Computed values

Ba2Sr2Ti2Se7S (P1) was studied in WC (remark: doubtful: it includes the strain energy of another functional's geometry), where its mixing energy relative to BaSrTiS4 and BaSrTiSe4 in the P21/m structure equals -1.597 meV/atom.